Calculated properties

* ReBaH9 (10-10) surface [P63/mmc], top layer H, then 4 H, Re and 2 H, from the bulk band edges: HSE06 electron affinity 3.16 eV
* AlInAg2Se4 [I-4], tin on the indium site, under the most favorable growth conditions for the defect: r2SCAN+rVV10 with HSE06 band edges formation energy with Fermi level at valence band top (charge +1) -0.41 eV, formation energy with Fermi level at valence band top (charge 0) 0.88 eV, formation energy with Fermi level at valence band top (charge -1) 2.38 eV